Calculated properties

KSn2PCl6 in P4/mmm, same cell size and shape as RbSn2PCl6 / GGA-PBEsol / mean density of states in a window of roughly ±0.2 eV centred on EF 1.381 states/eV per atom
trizinc diantimonide in Pn-3m / SevenNet-l3i5 (machine-learned potential) / volume 25.5 Å3/atom
CdHg2Zn2S5 in Imm2 / revTPSS / hole conductivity effective mass (directional harmonic mean) 0.261 m0
MnFe5 in P-3m1, biaxially strained by +0.75% in the (0001) plane / GGA-PBEsol / volume 10.9 Å3/atom
Cr2Co3O8 in Cmce / PBE+U / magnetic moment 0.85 μB per atom
bismuth sulfide in Pnma, -1% axial strain in the [010] direction / PBE+D3(BJ) / hole conductivity effective mass (directional harmonic mean) 1.407 m0 / strain energy Es 0.629 meV per atom / uniaxial stress (tension positive) -0.760 GPa
NaAsNI in R3m / r²SCAN / ΔHf 0.03 eV/atom
CdZnTe2 in P3m1 / PET-OMat-S+D3(BJ) (machine-learned potential) / stiffness matrix element C44 12.76 GPa / Poisson's ratio from the Hill-averaged bulk and shear moduli 0.343 / speed of sound (longitudinal, polycrystalline) 3.321 km/s / aggregate shear-wave velocity VS 1.624 km/s / ΘD (elastic) 172.2 K
Ba2SiN2Cl2 in C2/m, same cell size and shape as Sr2SiN2Cl2 / HSE06 / calculated smallest direct gap 4.511 eV
MgCdZn2O4 in Amm2 / GGA-PBEsol / me* 0.17 m0
InGaPSb in Cm, -0.8% uniaxial strain along [001] / GGA-PBEsol / lattice parameter a 14.02 angstrom / b-axis lattice constant 4.243 angstrom / c 11.91 angstrom / calculated density 5.246 g/cm^3 / ⟨dNN⟩ 2.480 angstrom / smallest first-neighbour distance of antimony 2.609 angstrom
Hf2ZrWN4 in Cmmm / r²SCAN / mean density of states in a window of roughly ±0.2 eV centred on EF 0.310 states/eV per atom